* CaGa2In in P4/mmm: r2SCAN heat of formation -0.3 eV/atom
* C20H10O2 in C2/c: r2SCAN+rVV10 heat of formation -0.1 eV/atom
* Br2Mn2O3Te in P21/m: r2SCAN+U+rVV10 heat of formation -1.4 eV/atom
* Ge3La2Pd in Pmm2: r2SCAN heat of formation -1.0 eV/atom
* Ba3Sr6Pt in R-3m: r2SCAN heat of formation -0.2 eV/atom
* Mg3Zn2As4 in C2/m: r2SCAN heat of formation -0.4 eV/atom
* HCl in Cmc21: r2SCAN+rVV10 heat of formation -0.6 eV/atom
* BaSnSr in P-62m: r2SCAN heat of formation -0.8 eV/atom
* Y2MgPd4Ga3 in P-4m2: r2SCAN heat of formation -0.8 eV/atom
* Y4Ru3Rh in Pmmm: r2SCAN heat of formation -0.4 eV/atom
* CrH8LaMg2 in P-3m1: r2SCAN heat of formation -0.3 eV/atom
* CrRh2Sb in I4/mmm: r2SCAN heat of formation -0.4 eV/atom
* C11H12Cl3N2O2PS in P-1: r2SCAN+rVV10 heat of formation -0.3 eV/atom
* Sr4Al5 in P63/mmc: r2SCAN heat of formation -0.3 eV/atom
* Li3MnSe6V2 in C2/m: r2SCAN heat of formation -1.1 eV/atom
* As2Pd8Si in C2/m: r2SCAN heat of formation -0.4 eV/atom
* Cl5P4S6Ta in P-1: r2SCAN+rVV10 heat of formation -0.8 eV/atom
* Pt9TaZn2 in P4/mmm: r2SCAN heat of formation -0.5 eV/atom
* CoIrLa8Rh2 in P2/m: r2SCAN heat of formation -0.5 eV/atom
* Ba2S6TaY in R-3m: r2SCAN+rVV10 heat of formation -2.0 eV/atom
* RbKGeSe3 in P-1: r2SCAN+rVV10 heat of formation -1.0 eV/atom
* Au5Pd7 in C2/m: r2SCAN heat of formation -0.1 eV/atom
* Hf3Te8V in R-3m: r2SCAN+rVV10 heat of formation -0.8 eV/atom
* Se8VZr3 in C2/m: r2SCAN+rVV10 heat of formation -1.3 eV/atom
* Ba6Te5 in C2/m: r2SCAN+rVV10 heat of formation -1.9 eV/atom
* S4SeTe2Y4 in C2/m: r2SCAN+rVV10 heat of formation -2.1 eV/atom
* AgIrO4 in P-1: r2SCAN heat of formation -0.5 eV/atom
* AuCrNi6 in P4/mmm: r2SCAN heat of formation 0.1 eV/atom
* Fe2Mn9N8 in C2/m: r2SCAN heat of formation -0.5 eV/atom
* AgBr8La2Rb in P2/m: r2SCAN+rVV10 heat of formation -1.8 eV/atom
* AgSn2SrZn in I-4m2: r2SCAN heat of formation -0.4 eV/atom
* FeC3O3Se in P-1: r2SCAN+rVV10 heat of formation -0.6 eV/atom